DFT results

Q: What does a collision-limit estimate on ωB97M-V//PBE0-D3(BJ) give for the gas-phase reaction ZnEtCl → ZnCl + Et (remark: not checked against measurements)?
A: The upper limit of log10 k∞ (k∞ in s⁻¹) at 200 °C is -13.1, the upper limit of log10 k∞ (k∞ in s⁻¹) at 300 °C is -7.5 and the upper limit of log10 k∞ (k∞ in s⁻¹) at 400 °C is -3.6.

Q: What does ωB97M-V//ωB97X-D3(BJ) give for the gas-phase ion-pair formation e⁻ + Ru(C6H6)(chd) → Ru(C6H6)⁻ + chd⁺ + e⁻ (chd: 1,3-cyclohexadiene) (remark: not checked against measurements)?
A: The 0 K thermochemical limit for the reaction is 11.05 eV.